Computed values

crystal & symmetry & system & theory & remark & result \\
\hline
zinc-blende GaAs & F-43m & P migration by the interstitial mechanism, path: the lowest for long-range travel, charge +1 & HSE06 hybrid DFT & a rival form or path lies close; the same calculation in r2SCAN missed its lab check & migration volume ΔVm = ∂Em/∂P -0.3 Å3; strain derivative of the migration barrier for biaxial strain in the (001) plane (tensile positive), minimum over orientations -28 meV/%; dE_m/dε for in-plane biaxial strain, (001) plane (ε > 0 in tension, max. over orientations) 39 meV/%; minimum strain derivative of the migration barrier over orientations, uniaxial stress along [110] (tensile strain positive) -48 meV/%; max. dE_m/dε over orientations (uniaxial stress ∥ [110], tensile ε > 0) 40 meV/% \\
argutite (GeO₂) & - & V_Ge-mediated Ti_Ge diffusion, path: the lowest for long-range travel along one line, charge -4 & r2SCAN meta-GGA & a rival form or path lies close; not checked against measurements & migration volume ΔVm = ∂Em/∂P 2.8 Å3; dE_m/dε for in-plane biaxial strain, (001) plane (ε > 0 in tension) -40 meV/%; minimum strain derivative of the migration barrier over orientations, uniaxial stress along [100] (tensile strain positive) -129 meV/%; max. dE_m/dε over orientations (uniaxial stress ∥ [100], tensile ε > 0) 108 meV/% \\
alpha-quartz SiO2 & P3221 & Al migration by the interstitial mechanism, path: the lowest for long-range travel along one line, charge +3 & DFT (PBEsol) & a rival form or path lies close; not checked against measurements & migration volume ΔVm = ∂Em/∂P -4.5 Å3; dE_m/dε for in-plane biaxial strain, (001) plane (ε > 0 in tension) -13 meV/%; minimum strain derivative of the migration barrier over orientations, uniaxial stress along [100] (tensile strain positive) -16 meV/%; max. dE_m/dε over orientations (uniaxial stress ∥ [100], tensile ε > 0) 11 meV/% \\
4H-SiC & P63mc & Ge migration by the vacancy mechanism, path: the lowest for long-range travel, on Si's site, paired with a vacancy of Si, charge 0 & DFT (PBEsol) & a rival form or path lies close; the pair may not be bound; not checked against measurements & migration volume ΔVm = ∂Em/∂P 10.0 Å3 \\
m-HfO₂ & - & interstitial Zr diffusion, path: the lowest for long-range travel along one line, charge +2 & r2SCAN meta-GGA & a rival form or path lies close; not checked against measurements & migration volume ΔVm = ∂Em/∂P 10.8 Å3; dE_m/dε for in-plane biaxial strain, (001) plane (ε > 0 in tension) -83 meV/%; strain sensitivity of the diffusion (migration) barrier, ∂Em/∂ε, uniaxial stress along [100], tension positive -26 meV/% \\
cassiterite (SnO₂) & - & V_O-mediated N_O diffusion, path: the lowest for long-range travel along one line, charge +1 & HSE06 hybrid DFT & a rival form or path lies close; not checked against measurements & migration volume ΔVm = ∂Em/∂P -1.6 Å3; dE_m/dε for in-plane biaxial strain, (001) plane (ε > 0 in tension) 66 meV/%; minimum strain derivative of the migration barrier over orientations, uniaxial stress along [100] (tensile strain positive) -47 meV/%; max. dE_m/dε over orientations (uniaxial stress ∥ [100], tensile ε > 0) 74 meV/% \\
wurtzite AlN & P63mc & Sc migration by the vacancy mechanism, path: the lowest for long-range travel within one plane, on Al's site, paired with a vacancy of Al, charge -3 & DFT (PBEsol) & a rival form or path lies close; not checked against measurements & migration volume ΔVm = ∂Em/∂P -0.7 Å3; dE_m/dε for in-plane biaxial strain, (001) plane (ε > 0 in tension) 174 meV/%; minimum strain derivative of the migration barrier over orientations, uniaxial stress along [100] (tensile strain positive) 5 meV/%; max. dE_m/dε over orientations (uniaxial stress ∥ [100], tensile ε > 0) 158 meV/% \\
C54 TiSi₂ & - & interstitial F diffusion, path: the lowest for long-range travel along one line & r2SCAN meta-GGA & a rival form or path lies close; not checked against measurements & migration volume ΔVm = ∂Em/∂P 0.2 Å3; dE_m/dε for in-plane biaxial strain, (001) plane (ε > 0 in tension) 21 meV/%; strain sensitivity of the diffusion (migration) barrier, ∂Em/∂ε, uniaxial stress along [100], tension positive 41 meV/% \\
W & Im3̄m, #229 & interstitial N diffusion, path: the lowest for long-range travel & RPBE & the same calculation in PBEsol missed its lab check & migration volume ΔVm = ∂Em/∂P 1.7 Å3; strain derivative of the migration barrier for biaxial strain in the (110) plane (tensile positive), minimum over orientations -56 meV/%; dE_m/dε for in-plane biaxial strain, (110) plane (ε > 0 in tension, max. over orientations) 2 meV/%; minimum strain derivative of the migration barrier over orientations, uniaxial stress along [100] (tensile strain positive) -41 meV/%; max. dE_m/dε over orientations (uniaxial stress ∥ [100], tensile ε > 0) 40 meV/% \\
wurtzite ZnO & P6₃mc, #186 & interstitial F diffusion, path: the lowest for long-range travel within one plane, charge -1 & HSE06 hybrid DFT & a rival form or path lies close; not checked against measurements & migration volume ΔVm = ∂Em/∂P 1.9 Å3; dE_m/dε for in-plane biaxial strain, (001) plane (ε > 0 in tension) -37 meV/%; minimum strain derivative of the migration barrier over orientations, uniaxial stress along [100] (tensile strain positive) -41 meV/%; max. dE_m/dε over orientations (uniaxial stress ∥ [100], tensile ε > 0) 19 meV/% \\
Mo & Im3̄m, #229 & V_Mo-mediated Si_Mo diffusion, path: the lowest for long-range travel & RPBE & a rival form or path lies close; the same calculation in PBEsol missed its lab check & migration volume ΔVm = ∂Em/∂P -0.1 Å3; strain derivative of the migration barrier for biaxial strain in the (110) plane (tensile positive), minimum over orientations -42 meV/%; dE_m/dε for in-plane biaxial strain, (110) plane (ε > 0 in tension, max. over orientations) 47 meV/%; minimum strain derivative of the migration barrier over orientations, uniaxial stress along [100] (tensile strain positive) -15 meV/%; max. dE_m/dε over orientations (uniaxial stress ∥ [100], tensile ε > 0) 8 meV/% \\
HfZrO₄ & Pc, #7 & interstitial Li diffusion, an ordered alloy, path: the lowest for long-range travel along one line, charge +1 & DFT (PBEsol) & a rival form or path lies close; not checked against measurements & migration volume ΔVm = ∂Em/∂P 0.1 Å3; dE_m/dε for in-plane biaxial strain, (001) plane (ε > 0 in tension) -13 meV/%; strain sensitivity of the diffusion (migration) barrier, ∂Em/∂ε, uniaxial stress along [100], tension positive -15 meV/% \\